Calculated properties

Q: What does rev-vdW-DF2 give for Si-terminated HfSi(210) (lattice constants b < c < a) with adsorbed Hf(CH₃NCH₂)?
A: The Hf-N bond length within the adsorbate is 1.99 Å and the longest C-N bond length within the adsorbate is 1.46 Å.